Calculated properties

An O atom (neighbours Ga at 1.80 Å (which has 4 O), Zn at 2.06 Å (5 O), In at 2.09 Å (6 O)) in amorphous oxide with a metal composition of In:Ga:Zn = 2:2:1 (defect-free, quenched sample 4, 1 eV broadening, energy scale calibrated to ZnO's measured peak) was studied in LAK with a full core hole on r²SCAN geometries (remark: not checked against measurements; a learned potential made the glass), where its oxygen K-edge photoabsorption cross section at peak 1 of 3 equals 0.99 Mb, its σ_peak (O K-edge, 2nd of 3 peaks) equals 0.98 Mb and its maximum cross-section of the 3rd of 3 peaks in the O K-edge absorption spectrum equals 0.40 Mb.